First-principles data

## gas-phase reaction TeH(NHMe) → Te + MeNH2
transition-state theory on CCSD(T)//PBE0-D3(BJ) results
remark: not checked against measurements; the products need a change of spin
log10 of the HPL rate constant k∞ in s⁻¹ at 200 °C: -2.9
log10 of the HPL rate constant k∞ in s⁻¹ at 300 °C: -0.1
log10 of the HPL rate constant k∞ in s⁻¹ at 400 °C: 1.9

## gas-phase reaction GeH3(SH) → GeH2 + H2S
transition-state theory on ωB97M(2)//PBE0-D3(BJ) results
remark: not checked against measurements
log10 of the HPL rate constant k∞ in s⁻¹ at 200 °C: -10.4
log10 of the HPL rate constant k∞ in s⁻¹ at 300 °C: -6.2
log10 of the HPL rate constant k∞ in s⁻¹ at 400 °C: -3.2

## gas-phase reaction Ta(NEt)Et3 → Ta(NEt)HEt2 + C2H4
transition-state theory on ωB97M(2)//ωB97M-V results
remark: not checked against measurements; the saddle lies below the separated products
log10 of the HPL rate constant k∞ in s⁻¹ at 200 °C: -1.1
log10 of the HPL rate constant k∞ in s⁻¹ at 300 °C: 1.2
log10 of the HPL rate constant k∞ in s⁻¹ at 400 °C: 2.8

## gas-phase reaction GeH3(NEtMe) → GeH2 + HNEtMe
transition-state theory on ωB97M(2)//PBE0-D3(BJ) results
remark: not checked against measurements
log10 of the HPL rate constant k∞ in s⁻¹ at 200 °C: -11.1
log10 of the HPL rate constant k∞ in s⁻¹ at 300 °C: -6.9
log10 of the HPL rate constant k∞ in s⁻¹ at 400 °C: -3.8

## gas-phase reaction AlH2(NEtMe) → AlH2(NHMe) + C2H4
transition-state theory on r2SCAN-D4//PBE0-D3(BJ) results
remark: not checked against measurements
log10 of the HPL rate constant k∞ in s⁻¹ at 200 °C: -19.9
log10 of the HPL rate constant k∞ in s⁻¹ at 300 °C: -14.1
log10 of the HPL rate constant k∞ in s⁻¹ at 400 °C: -9.9

## gas-phase reaction InH2(NEt2) → InH2(NHEt) + C2H4
transition-state theory on r2SCAN-D4//PBE0-D3(BJ) results
remark: not checked against measurements
log10 of the HPL rate constant k∞ in s⁻¹ at 200 °C: -14.8
log10 of the HPL rate constant k∞ in s⁻¹ at 300 °C: -9.9
log10 of the HPL rate constant k∞ in s⁻¹ at 400 °C: -6.4

## the gas-phase reaction InH2(OSiMe3) → InH + SiMe3(OH)
transition-state theory on r2SCAN-D4//PBE0-D3(BJ) results
remark: not checked against measurements
log10 of the HPL rate constant k∞ in s⁻¹ at 200 °C: -5.0
log10 of the HPL rate constant k∞ in s⁻¹ at 300 °C: -1.8
log10 of the HPL rate constant k∞ in s⁻¹ at 400 °C: 0.6

## the gas-phase reaction Ga(NEt2)3 → Ga(NHEt)(NEt2)2 + C2H4
transition-state theory on PBE0-D3(BJ) results
remark: not checked against measurements
log10 of the HPL rate constant k∞ in s⁻¹ at 200 °C: -15.9
log10 of the HPL rate constant k∞ in s⁻¹ at 300 °C: -10.8
log10 of the HPL rate constant k∞ in s⁻¹ at 400 °C: -7.2